DFT results

[PBEsol] C at the Σ11 (113) symmetric tilt grain boundary about [11̄0] in bcc Mo, solute coverage of one atom per 0.99 nm² (remark: only its sign in r2SCAN was checked against measurements): Rice-Wang change in the work of separation per solute atom (negative if embrittling) (solute left where the cleavage finds it) = 0.93 eV
[RPBE] Mn solute at the (112̄3)[11̄00] symmetrical tilt grain boundary in hcp Ru, solute coverage of one atom per 0.83 nm² (remark: only its sign in r2SCAN was checked against measurements): Rice-Wang change in the work of separation per solute atom (negative if embrittling) (solute at its most stable site on either fracture surface) = -0.34 eV
[RPBE] S on the Cu site at the metastable symmetric Σ5 [001] tilt boundary with (310) boundary plane in θ-CuAl₂, solute coverage of one atom per 0.91 nm² (remark: not checked against measurements): Rice-Wang change in the work of separation per solute atom (negative if embrittling) (solute at its most stable site on either fracture surface) = -0.81 eV
[r²SCAN] B on an interstitial site at the (011) twin boundary in C54-structured TiSi₂, 1 solute atom per 1.13 nm², axes chosen with a < b < c (remark: not checked against measurements; the fracture surfaces are metastable): Rice-Wang change in the work of separation per solute atom (negative if embrittling) (solute left where the cleavage finds it) = -0.55 eV, change in the work of separation per area (solute left where the cleavage finds it) = -0.08 J/m², free-surface segregation energy from an interstitial site in bulk TiSi2 (negative if bound) (solute left where the cleavage finds it) = -0.64 eV
[RPBE] H at the Σ9 (111)/(1̄1̄5) asymmetric [11̄0] tilt boundary of an fcc Cu bicrystal, solute coverage of one atom per 1.00 nm² (remark: only its sign in r2SCAN was checked against measurements): Rice-Wang change in the work of separation per solute atom (negative if embrittling) (solute left where the cleavage finds it) = -0.55 eV
[r²SCAN] fcc Rh Σ3(111)[11̄0] symmetrical tilt grain boundary with N solute, solute coverage of one atom per 0.75 nm² (remark: only its sign was checked against measurements; the host has moments that may be an artifact): Rice-Wang change in the work of separation per solute atom (negative if embrittling) (solute left where the cleavage finds it) = -0.47 eV, change in the work of separation per area (solute left where the cleavage finds it) = -0.10 J/m²
[PBEsol] Si substituting for Ni at the Σ5 (310)[001] symmetric tilt grain boundary in NiAl with the CsCl structure, solute coverage of one atom per 0.78 nm² (remark: not checked against measurements): Rice-Wang change in the work of separation per solute atom (negative if embrittling) (solute at its most stable site on either fracture surface) = -1.10 eV
[r²SCAN] Al on a Ni site at the Σ5 (310)[001] symmetric tilt grain boundary of CaF2-type NiSi₂, solute coverage of one atom per 0.92 nm² (remark: not checked against measurements; the fracture surfaces are metastable; the cut leaves faces that lie above the crystal's plain ones): Rice-Wang change in the work of separation per solute atom (negative if embrittling) (solute at its most stable site on either fracture surface) = -0.99 eV, change in the work of separation per area (solute at its most stable site on either fracture surface) = -0.17 J/m², free-surface segregation energy from a substitutional site in bulk NiSi2 (negative if bound) (solute at its most stable site on either fracture surface) = -3.13 eV
[RPBE] B substituting for Si at the coincidence interface of C54 TiSi2(001) with Ta-terminated WC-type TaN(0001), one solute atom per 1.38 nm², matched at 7:19 surface cells, rotated by 4.2°, TaN strained by -1.2% and -1.8%, with a the shortest axis and c the longest (remark: the same calculation in r2SCAN missed its lab check; an idealized interface, with no sites tried inside the TaN; the conductor would break within itself first): Rice-Wang change in the work of separation per solute atom (negative if embrittling) (solute on the TiSi2 fracture surface) = -0.60 eV
[RPBE] H at the fcc Ir Σ9 (221)[11̄0] symmetric tilt GB, solute coverage of one atom per 0.89 nm² (remark: only its sign in r2SCAN was checked against measurements): Rice-Wang change in the work of separation per solute atom (negative if embrittling) (solute left where the cleavage finds it) = -0.75 eV